Relaxed structures from a DFT study of the etch step NF3(g) → F (on 1 C) + NF2 (near the surface, with no covalent bond to it) (NF3 breaking its N-F bond) on bare diamond(100), with symmetric dimers (2×1)

They can include metastable forms, forms that only their symmetry keeps from distorting, and reference structures, such as a clean host or a free molecule. Many lattices were held, and may come from another functional. Learned potentials proposed many of the starting structures, and made any amorphous part.

A slab (128 C, 3 F, 16 H and 1 N atoms), relaxed in r2SCAN+rVV10 with the first 64 atoms held:
148
Lattice="10.0616 0 0 0 10.0616 0 0 0 25" pbc="T T F"
H 0.001 0.067 6
H 2.516 0.067 6
H 5.032 0.066 6
H 7.547 0.067 6
H 0.001 2.549 6.038
H 2.516 2.549 6.038
H 5.032 2.549 6.038
H 7.547 2.549 6.038
H 0 5.096 6.001
H 2.516 5.096 6.001
H 5.031 5.096 6.001
H 7.546 5.096 6.001
H 0 7.579 6.038
H 2.516 7.579 6.038
H 5.031 7.579 6.038
H 7.546 7.579 6.038
C 0.001 0.481 7.013
C 2.516 0.481 7.013
C 5.032 0.481 7.013
C 7.547 0.481 7.013
C 0.001 2.103 7.038
C 2.516 2.103 7.038
C 5.032 2.103 7.038
C 7.547 2.103 7.038
C 0.001 5.511 7.014
C 2.516 5.511 7.014
C 5.031 5.511 7.014
C 7.547 5.511 7.014
C 0 7.133 7.038
C 2.516 7.133 7.038
C 5.031 7.133 7.038
C 7.547 7.133 7.038
C 1.258 0.115 7.818
C 3.774 0.115 7.818
C 6.289 0.115 7.818
C 8.805 0.115 7.818
C 1.258 5.146 7.818
C 3.774 5.146 7.818
C 6.289 5.146 7.819
C 8.804 5.146 7.818
C 1.258 2.451 7.853
C 3.774 2.451 7.853
C 6.289 2.451 7.853
C 8.805 2.451 7.853
C 1.258 7.481 7.852
C 3.774 7.481 7.853
C 6.289 7.481 7.853
C 8.804 7.481 7.853
C 1.258 3.819 8.641
C 3.774 3.819 8.641
C 6.289 3.819 8.642
C 8.804 3.819 8.641
C 1.258 8.85 8.641
C 3.774 8.85 8.641
C 6.289 8.85 8.641
C 8.804 8.85 8.641
C 1.258 1.255 8.829
C 3.774 1.255 8.829
C 6.289 1.255 8.829
C 8.805 1.255 8.829
C 1.258 6.286 8.829
C 3.774 6.286 8.83
C 6.289 6.286 8.83
C 8.804 6.286 8.83
C 0.001 3.821 9.566
C 2.516 3.821 9.566
C 5.031 3.821 9.566
C 7.547 3.821 9.566
C 0.001 8.852 9.565
C 2.516 8.852 9.565
C 5.031 8.852 9.565
C 7.547 8.852 9.565
C 0.001 1.258 9.681
C 2.516 1.258 9.681
C 5.031 1.258 9.681
C 7.547 1.258 9.681
C 0.001 6.289 9.681
C 2.516 6.289 9.681
C 5.031 6.289 9.681
C 7.547 6.289 9.681
C 0.001 2.564 10.439
C 2.516 2.564 10.439
C 5.031 2.564 10.439
C 7.547 2.565 10.439
C 0.001 7.595 10.439
C 2.516 7.596 10.439
C 5.031 7.595 10.439
C 7.547 7.596 10.438
C 0.001 0.015 10.598
C 2.516 0.015 10.598
C 5.031 0.015 10.598
C 7.547 0.015 10.598
C 0.001 5.046 10.598
C 2.516 5.046 10.598
C 5.031 5.046 10.599
C 7.547 5.046 10.598
C 1.258 2.567 11.277
C 3.774 2.567 11.276
C 6.289 2.567 11.276
C 8.805 2.567 11.277
C 1.259 7.598 11.276
C 3.773 7.598 11.277
C 6.289 7.597 11.276
C 8.805 7.597 11.276
C 1.258 0.015 11.539
C 3.774 0.015 11.539
C 6.289 0.015 11.539
C 8.804 0.015 11.539
C 1.258 5.046 11.539
C 3.773 5.046 11.539
C 6.289 5.046 11.539
C 8.804 5.046 11.539
C 1.258 1.377 12.326
C 3.774 1.377 12.326
C 6.289 1.377 12.326
C 8.804 1.377 12.326
C 1.258 3.711 12.349
C 3.774 3.711 12.349
C 6.289 3.711 12.348
C 8.804 3.711 12.348
C 1.258 6.407 12.326
C 3.773 6.408 12.326
C 6.289 6.408 12.325
C 8.804 6.408 12.325
C 1.258 8.742 12.349
C 3.774 8.742 12.35
C 6.289 8.742 12.349
C 8.804 8.742 12.349
C 0 1.843 13.014
C 2.516 1.843 13.014
C 5.031 1.844 13.013
C 7.547 1.844 13.012
C 0 3.236 13.029
C 2.516 3.235 13.028
C 5.031 3.236 13.029
C 7.547 3.237 13.029
C 0.001 6.874 13.013
C 2.516 6.873 13.015
C 5.031 6.874 13.014
C 7.547 6.873 13.014
C 0 8.265 13.028
C 2.516 8.266 13.029
C 5.032 8.266 13.028
C 7.547 8.262 13.024
F 7.292 9.639 15.595
F 8.482 1.278 16.145
F 6.345 1.441 16.088
N 7.345 0.6 16.539

A slab (128 C, 3 F, 16 H and 1 N atoms), relaxed in r2SCAN+rVV10 with the first 64 atoms held:
148
Lattice="10.0616 0 0 0 10.0616 0 0 0 25" pbc="T T F"
H 0.001 0.067 6
H 2.516 0.067 6
H 5.032 0.066 6
H 7.547 0.067 6
H 0.001 2.549 6.038
H 2.516 2.549 6.038
H 5.032 2.549 6.038
H 7.547 2.549 6.038
H 0 5.096 6.001
H 2.516 5.096 6.001
H 5.031 5.096 6.001
H 7.546 5.096 6.001
H 0 7.579 6.038
H 2.516 7.579 6.038
H 5.031 7.579 6.038
H 7.546 7.579 6.038
C 0.001 0.481 7.013
C 2.516 0.481 7.013
C 5.032 0.481 7.013
C 7.547 0.481 7.013
C 0.001 2.103 7.038
C 2.516 2.103 7.038
C 5.032 2.103 7.038
C 7.547 2.103 7.038
C 0.001 5.511 7.014
C 2.516 5.511 7.014
C 5.031 5.511 7.014
C 7.547 5.511 7.014
C 0 7.133 7.038
C 2.516 7.133 7.038
C 5.031 7.133 7.038
C 7.547 7.133 7.038
C 1.258 0.115 7.818
C 3.774 0.115 7.818
C 6.289 0.115 7.818
C 8.805 0.115 7.818
C 1.258 5.146 7.818
C 3.774 5.146 7.818
C 6.289 5.146 7.819
C 8.804 5.146 7.818
C 1.258 2.451 7.853
C 3.774 2.451 7.853
C 6.289 2.451 7.853
C 8.805 2.451 7.853
C 1.258 7.481 7.852
C 3.774 7.481 7.853
C 6.289 7.481 7.853
C 8.804 7.481 7.853
C 1.258 3.819 8.641
C 3.774 3.819 8.641
C 6.289 3.819 8.642
C 8.804 3.819 8.641
C 1.258 8.85 8.641
C 3.774 8.85 8.641
C 6.289 8.85 8.641
C 8.804 8.85 8.641
C 1.258 1.255 8.829
C 3.774 1.255 8.829
C 6.289 1.255 8.829
C 8.805 1.255 8.829
C 1.258 6.286 8.829
C 3.774 6.286 8.83
C 6.289 6.286 8.83
C 8.804 6.286 8.83
C 0.001 3.821 9.565
C 2.516 3.821 9.566
C 5.031 3.821 9.565
C 7.547 3.82 9.564
C 2.516 8.852 9.565
C 5.034 8.851 9.569
C 7.547 8.852 9.563
C 10.059 8.851 9.569
C 0.001 1.258 9.68
C 2.516 1.258 9.681
C 5.031 1.258 9.68
C 7.547 1.259 9.679
C 2.516 6.289 9.68
C 5.033 6.29 9.684
C 7.547 6.288 9.679
C 10.06 6.29 9.684
C 0.001 2.564 10.438
C 2.516 2.564 10.439
C 5.031 2.564 10.438
C 7.547 2.564 10.438
C 2.516 7.595 10.437
C 7.547 7.594 10.436
C 5.038 7.594 10.452
C 10.055 7.594 10.451
C 0 0.016 10.597
C 2.516 0.014 10.599
C 5.032 0.016 10.597
C 7.547 0.017 10.593
C 0.001 5.044 10.596
C 2.516 5.046 10.598
C 5.031 5.044 10.596
C 7.547 5.043 10.593
C 1.258 2.566 11.277
C 3.774 2.566 11.277
C 6.289 2.566 11.275
C 8.805 2.566 11.275
C 1.259 7.597 11.277
C 3.773 7.598 11.278
C 6.312 7.6 11.292
C 8.782 7.6 11.292
C 1.257 0.015 11.54
C 3.775 0.015 11.54
C 6.29 0.017 11.532
C 8.804 0.017 11.532
C 1.258 5.045 11.538
C 3.774 5.045 11.538
C 6.288 5.041 11.531
C 8.805 5.041 11.531
C 1.258 1.376 12.326
C 3.774 1.376 12.326
C 6.289 1.376 12.324
C 8.804 1.376 12.324
C 1.258 3.711 12.349
C 3.774 3.711 12.349
C 6.289 3.709 12.345
C 8.804 3.709 12.344
C 1.257 6.407 12.325
C 3.774 6.407 12.324
C 6.303 6.391 12.326
C 8.79 6.392 12.326
C 1.256 8.741 12.35
C 3.776 8.741 12.35
C 6.301 8.744 12.338
C 8.793 8.744 12.338
C -0.001 1.843 13.013
C 2.516 1.843 13.014
C 5.032 1.843 13.013
C 7.547 1.846 13.007
C -0.001 3.236 13.028
C 2.516 3.235 13.028
C 5.032 3.236 13.028
C 7.547 3.238 13.028
C 2.516 6.872 13.017
C 5.039 6.879 12.999
C 10.054 6.879 12.999
C 2.516 8.266 13.031
C 5.041 8.258 13.017
C 10.052 8.258 13.017
C 7.547 6.784 13.052
C 7.547 8.357 13.132
F 7.547 8.879 14.405
F 8.723 1.101 15.857
F 6.596 1.117 15.951
N 7.686 0.635 16.602

A slab (128 C, 3 F, 16 H and 1 N atoms), relaxed in r2SCAN+rVV10 with the first 64 atoms held:
148
Lattice="10.0616 0 0 0 10.0616 0 0 0 25" pbc="T T F"
H 0.001 0.067 6
H 2.516 0.067 6
H 5.032 0.066 6
H 7.547 0.067 6
H 0.001 2.549 6.038
H 2.516 2.549 6.038
H 5.032 2.549 6.038
H 7.547 2.549 6.038
H 0 5.096 6.001
H 2.516 5.096 6.001
H 5.031 5.096 6.001
H 7.546 5.096 6.001
H 0 7.579 6.038
H 2.516 7.579 6.038
H 5.031 7.579 6.038
H 7.546 7.579 6.038
C 0.001 0.481 7.013
C 2.516 0.481 7.013
C 5.032 0.481 7.013
C 7.547 0.481 7.013
C 0.001 2.103 7.038
C 2.516 2.103 7.038
C 5.032 2.103 7.038
C 7.547 2.103 7.038
C 0.001 5.511 7.014
C 2.516 5.511 7.014
C 5.031 5.511 7.014
C 7.547 5.511 7.014
C 0 7.133 7.038
C 2.516 7.133 7.038
C 5.031 7.133 7.038
C 7.547 7.133 7.038
C 1.258 0.115 7.818
C 3.774 0.115 7.818
C 6.289 0.115 7.818
C 8.805 0.115 7.818
C 1.258 5.146 7.818
C 3.774 5.146 7.818
C 6.289 5.146 7.819
C 8.804 5.146 7.818
C 1.258 2.451 7.853
C 3.774 2.451 7.853
C 6.289 2.451 7.853
C 8.805 2.451 7.853
C 1.258 7.481 7.852
C 3.774 7.481 7.853
C 6.289 7.481 7.853
C 8.804 7.481 7.853
C 1.258 3.819 8.641
C 3.774 3.819 8.641
C 6.289 3.819 8.642
C 8.804 3.819 8.641
C 1.258 8.85 8.641
C 3.774 8.85 8.641
C 6.289 8.85 8.641
C 8.804 8.85 8.641
C 1.258 1.255 8.829
C 3.774 1.255 8.829
C 6.289 1.255 8.829
C 8.805 1.255 8.829
C 1.258 6.286 8.829
C 3.774 6.286 8.83
C 6.289 6.286 8.83
C 8.804 6.286 8.83
C 0.001 3.821 9.566
C 2.516 3.821 9.566
C 5.031 3.821 9.566
C 7.547 3.821 9.566
C 0.001 8.852 9.565
C 2.516 8.852 9.565
C 5.031 8.852 9.565
C 7.547 8.852 9.565
C 0.001 1.258 9.681
C 2.516 1.258 9.681
C 5.031 1.258 9.681
C 7.547 1.258 9.681
C 0.001 6.289 9.681
C 2.516 6.289 9.681
C 5.031 6.289 9.681
C 7.547 6.289 9.681
C 0.001 2.564 10.439
C 2.516 2.564 10.439
C 5.031 2.564 10.439
C 7.547 2.564 10.439
C 0.001 7.595 10.439
C 2.516 7.595 10.439
C 5.031 7.595 10.439
C 7.547 7.595 10.439
C 0.001 0.015 10.598
C 2.516 0.015 10.598
C 5.031 0.015 10.598
C 7.547 0.015 10.598
C 0.001 5.046 10.599
C 2.516 5.046 10.599
C 5.031 5.046 10.599
C 7.547 5.046 10.599
C 1.258 2.567 11.277
C 3.774 2.567 11.277
C 6.289 2.566 11.276
C 8.805 2.566 11.276
C 1.258 7.597 11.277
C 3.774 7.598 11.277
C 6.288 7.598 11.276
C 8.805 7.598 11.276
C 1.258 0.015 11.539
C 3.774 0.015 11.539
C 6.289 0.015 11.538
C 8.805 0.015 11.538
C 1.258 5.046 11.539
C 3.774 5.046 11.539
C 6.289 5.046 11.539
C 8.804 5.046 11.539
C 1.258 1.376 12.326
C 3.773 1.377 12.326
C 6.289 1.376 12.325
C 8.805 1.376 12.325
C 1.258 3.711 12.35
C 3.774 3.711 12.35
C 6.289 3.711 12.349
C 8.804 3.711 12.349
C 1.258 6.407 12.326
C 3.774 6.408 12.326
C 6.289 6.408 12.325
C 8.805 6.408 12.326
C 1.259 8.742 12.349
C 3.774 8.742 12.349
C 6.289 8.742 12.348
C 8.805 8.742 12.348
C 0.001 1.843 13.014
C 2.516 1.843 13.014
C 5.032 1.842 13.015
C 7.547 1.841 13.014
C 0 3.235 13.029
C 2.516 3.235 13.029
C 5.032 3.234 13.028
C 7.547 3.231 13.024
C 0.001 6.874 13.015
C 2.516 6.874 13.014
C 5.031 6.873 13.015
C 7.547 6.877 13.011
C 0.001 8.266 13.028
C 2.516 8.266 13.029
C 5.031 8.267 13.029
C 7.547 8.267 13.028
N 7.513 4.942 15.501
F 6.28 4.465 15.911
F 8.378 4.064 16.127
F 7.65 6.076 16.279

A slab (128 C, 3 F, 16 H and 1 N atoms), relaxed in r2SCAN+rVV10 with the first 64 atoms held:
148
Lattice="10.0616 0 0 0 10.0616 0 0 0 25" pbc="T T F"
H 0.001 0.067 6
H 2.516 0.067 6
H 5.032 0.066 6
H 7.547 0.067 6
H 0.001 2.549 6.038
H 2.516 2.549 6.038
H 5.032 2.549 6.038
H 7.547 2.549 6.038
H 0 5.096 6.001
H 2.516 5.096 6.001
H 5.031 5.096 6.001
H 7.546 5.096 6.001
H 0 7.579 6.038
H 2.516 7.579 6.038
H 5.031 7.579 6.038
H 7.546 7.579 6.038
C 0.001 0.481 7.013
C 2.516 0.481 7.013
C 5.032 0.481 7.013
C 7.547 0.481 7.013
C 0.001 2.103 7.038
C 2.516 2.103 7.038
C 5.032 2.103 7.038
C 7.547 2.103 7.038
C 0.001 5.511 7.014
C 2.516 5.511 7.014
C 5.031 5.511 7.014
C 7.547 5.511 7.014
C 0 7.133 7.038
C 2.516 7.133 7.038
C 5.031 7.133 7.038
C 7.547 7.133 7.038
C 1.258 0.115 7.818
C 3.774 0.115 7.818
C 6.289 0.115 7.818
C 8.805 0.115 7.818
C 1.258 5.146 7.818
C 3.774 5.146 7.818
C 6.289 5.146 7.819
C 8.804 5.146 7.818
C 1.258 2.451 7.853
C 3.774 2.451 7.853
C 6.289 2.451 7.853
C 8.805 2.451 7.853
C 1.258 7.481 7.852
C 3.774 7.481 7.853
C 6.289 7.481 7.853
C 8.804 7.481 7.853
C 1.258 3.819 8.641
C 3.774 3.819 8.641
C 6.289 3.819 8.642
C 8.804 3.819 8.641
C 1.258 8.85 8.641
C 3.774 8.85 8.641
C 6.289 8.85 8.641
C 8.804 8.85 8.641
C 1.258 1.255 8.829
C 3.774 1.255 8.829
C 6.289 1.255 8.829
C 8.805 1.255 8.829
C 1.258 6.286 8.829
C 3.774 6.286 8.83
C 6.289 6.286 8.83
C 8.804 6.286 8.83
C 0.001 3.821 9.566
C 2.516 3.821 9.566
C 5.031 3.821 9.566
C 7.547 3.821 9.566
C 0.001 8.852 9.565
C 2.516 8.852 9.565
C 5.031 8.852 9.565
C 7.547 8.852 9.565
C 0.001 1.258 9.681
C 2.516 1.258 9.681
C 5.031 1.258 9.681
C 7.547 1.258 9.681
C 0.001 6.289 9.681
C 2.516 6.289 9.681
C 5.031 6.289 9.681
C 7.547 6.289 9.681
C 0.001 2.564 10.439
C 2.516 2.564 10.439
C 5.032 2.564 10.439
C 7.547 2.565 10.439
C 0.001 7.595 10.439
C 2.516 7.595 10.439
C 5.031 7.596 10.439
C 7.547 7.595 10.439
C 0.001 0.015 10.598
C 2.516 0.015 10.598
C 5.031 0.015 10.598
C 7.547 0.015 10.598
C 0.001 5.046 10.599
C 2.516 5.046 10.599
C 5.031 5.046 10.599
C 7.547 5.046 10.599
C 1.258 2.567 11.276
C 3.774 2.567 11.277
C 6.289 2.567 11.277
C 8.804 2.566 11.277
C 1.259 7.598 11.276
C 3.774 7.598 11.276
C 6.288 7.598 11.277
C 8.805 7.597 11.276
C 1.258 0.015 11.539
C 3.774 0.015 11.539
C 6.289 0.015 11.539
C 8.805 0.015 11.539
C 1.258 5.046 11.54
C 3.774 5.046 11.539
C 6.289 5.046 11.54
C 8.805 5.046 11.54
C 1.258 1.377 12.326
C 3.774 1.377 12.327
C 6.29 1.377 12.326
C 8.804 1.377 12.326
C 1.258 3.711 12.35
C 3.774 3.711 12.35
C 6.29 3.711 12.349
C 8.804 3.711 12.349
C 1.259 6.408 12.326
C 3.774 6.408 12.326
C 6.288 6.408 12.327
C 8.805 6.408 12.327
C 1.259 8.742 12.349
C 3.774 8.742 12.349
C 6.289 8.742 12.349
C 8.805 8.742 12.349
C 0 1.843 13.014
C 2.516 1.843 13.015
C 5.032 1.844 13.014
C 7.547 1.843 13.015
C 0 3.234 13.028
C 2.516 3.235 13.029
C 5.032 3.235 13.029
C 7.547 3.235 13.029
C 0.001 6.875 13.015
C 2.516 6.874 13.014
C 5.031 6.874 13.016
C 7.547 6.875 13.014
C 0.001 8.266 13.028
C 2.516 8.267 13.029
C 5.031 8.267 13.029
C 7.547 8.265 13.028
F 8.04 10.004 17.498
F 6.15 0.92 17.756
F 6.272 8.843 17.859
N 6.922 9.978 18.313

A slab (128 C, 3 F, 16 H and 1 N atoms), relaxed in r2SCAN+rVV10 with the first 64 atoms held:
148
Lattice="10.0616 0 0 0 10.0616 0 0 0 25" pbc="T T F"
H 0.001 0.067 6
H 2.516 0.067 6
H 5.032 0.066 6
H 7.547 0.067 6
H 0.001 2.549 6.038
H 2.516 2.549 6.038
H 5.032 2.549 6.038
H 7.547 2.549 6.038
H 0 5.096 6.001
H 2.516 5.096 6.001
H 5.031 5.096 6.001
H 7.546 5.096 6.001
H 0 7.579 6.038
H 2.516 7.579 6.038
H 5.031 7.579 6.038
H 7.546 7.579 6.038
C 0.001 0.481 7.013
C 2.516 0.481 7.013
C 5.032 0.481 7.013
C 7.547 0.481 7.013
C 0.001 2.103 7.038
C 2.516 2.103 7.038
C 5.032 2.103 7.038
C 7.547 2.103 7.038
C 0.001 5.511 7.014
C 2.516 5.511 7.014
C 5.031 5.511 7.014
C 7.547 5.511 7.014
C 0 7.133 7.038
C 2.516 7.133 7.038
C 5.031 7.133 7.038
C 7.547 7.133 7.038
C 1.258 0.115 7.818
C 3.774 0.115 7.818
C 6.289 0.115 7.818
C 8.805 0.115 7.818
C 1.258 5.146 7.818
C 3.774 5.146 7.818
C 6.289 5.146 7.819
C 8.804 5.146 7.818
C 1.258 2.451 7.853
C 3.774 2.451 7.853
C 6.289 2.451 7.853
C 8.805 2.451 7.853
C 1.258 7.481 7.852
C 3.774 7.481 7.853
C 6.289 7.481 7.853
C 8.804 7.481 7.853
C 1.258 3.819 8.641
C 3.774 3.819 8.641
C 6.289 3.819 8.642
C 8.804 3.819 8.641
C 1.258 8.85 8.641
C 3.774 8.85 8.641
C 6.289 8.85 8.641
C 8.804 8.85 8.641
C 1.258 1.255 8.829
C 3.774 1.255 8.829
C 6.289 1.255 8.829
C 8.805 1.255 8.829
C 1.258 6.286 8.829
C 3.774 6.286 8.83
C 6.289 6.286 8.83
C 8.804 6.286 8.83
C 0.001 3.821 9.565
C 2.516 3.821 9.566
C 5.031 3.821 9.566
C 7.547 3.821 9.566
C 0.001 8.852 9.565
C 2.516 8.852 9.565
C 5.031 8.852 9.565
C 7.547 8.852 9.565
C 0.001 1.258 9.681
C 2.516 1.258 9.681
C 5.031 1.258 9.681
C 7.547 1.258 9.681
C 0.001 6.289 9.681
C 2.516 6.289 9.681
C 5.031 6.289 9.681
C 7.547 6.289 9.681
C 0.001 2.564 10.439
C 2.516 2.564 10.439
C 5.031 2.564 10.439
C 7.547 2.564 10.439
C 0.001 7.595 10.439
C 2.516 7.595 10.439
C 5.031 7.595 10.439
C 7.547 7.595 10.439
C 0.001 0.015 10.598
C 2.516 0.015 10.598
C 5.031 0.015 10.598
C 7.547 0.015 10.598
C 0.001 5.046 10.598
C 2.516 5.046 10.599
C 5.031 5.046 10.598
C 7.547 5.046 10.598
C 1.258 2.566 11.277
C 3.774 2.567 11.277
C 6.289 2.567 11.276
C 8.805 2.567 11.276
C 1.258 7.598 11.277
C 3.774 7.598 11.277
C 6.288 7.597 11.276
C 8.805 7.597 11.276
C 1.258 0.015 11.539
C 3.774 0.015 11.539
C 6.289 0.015 11.539
C 8.804 0.015 11.539
C 1.258 5.046 11.539
C 3.774 5.046 11.539
C 6.289 5.046 11.539
C 8.805 5.046 11.538
C 1.259 1.377 12.327
C 3.774 1.377 12.326
C 6.289 1.377 12.326
C 8.805 1.377 12.326
C 1.259 3.711 12.349
C 3.774 3.711 12.35
C 6.289 3.711 12.348
C 8.805 3.711 12.348
C 1.259 6.408 12.326
C 3.774 6.408 12.326
C 6.288 6.407 12.325
C 8.805 6.407 12.325
C 1.258 8.742 12.35
C 3.774 8.742 12.349
C 6.289 8.742 12.348
C 8.805 8.742 12.348
C 0 1.843 13.015
C 2.516 1.843 13.015
C 5.032 1.844 13.014
C 7.547 1.845 13.013
C 0.001 3.236 13.028
C 2.516 3.235 13.029
C 5.031 3.235 13.029
C 7.547 3.236 13.027
C 0 6.874 13.014
C 2.516 6.874 13.014
C 5.031 6.873 13.016
C 7.546 6.873 13.012
C 0 8.266 13.03
C 2.516 8.266 13.029
C 5.031 8.266 13.028
C 7.547 8.263 13.023
F 6.483 9.96 15.435
N 7.86 9.867 15.614
F 7.972 8.67 16.292
F 8.069 0.721 16.625
